Calculated properties

The (01-12) surface of NaSr3NbO6 (space group R-3c) was studied in DFT-r2SCAN, where its surface energy per unit area equals 1.09 J/m².

Within DFT-r2SCAN, the (010) surface of TaNi (space group Cmcm) (no spin) is found to have a surface energy per unit area of 2.36 J/m².

AsOsSe(11-1) (space group P2_1/c) was studied in DFT-r2SCAN, where its surface energy per unit area equals 1.39 J/m².

Within DFT-r2SCAN, RhTa3(100) (space group Pm-3n) is found to have a surface energy per unit area of 3.02 J/m².

Hg2MgSe3(010) (space group Imm2) was studied in r²SCAN+rVV10, where its surface energy per unit area equals 0.31 J/m².

pyrite-type CdSe2(201) (space group Pa-3) was studied in r²SCAN+rVV10, where its surface energy per unit area equals 0.56 J/m².

The (0001) surface of Ge5Te6 (space group R-3m) was studied in DFT-r2SCAN, where its surface energy per unit area equals 0.06 J/m².

P3YZn3(10-10) (space group P6_3/mmc) was studied in DFT-r2SCAN, where its surface energy per unit area equals 0.66 J/m².

Within DFT-r2SCAN, InMo3S3(21-30) (space group P6_3/m) (remark: perhaps lowered by a distortion) is found to have a surface energy per unit area of 0.16 J/m².

beta-AsLiSe2(310) was studied in DFT-r2SCAN, where its surface energy per unit area equals 0.20 J/m².

A (10-11) slab of huntite (C4CaMg3O12) was studied in DFT-r2SCAN, where its surface energy per unit area equals 0.60 J/m².

BC3Sc3(100) (space group C2/m) was studied in DFT-r2SCAN, where its surface energy per unit area equals 1.25 J/m².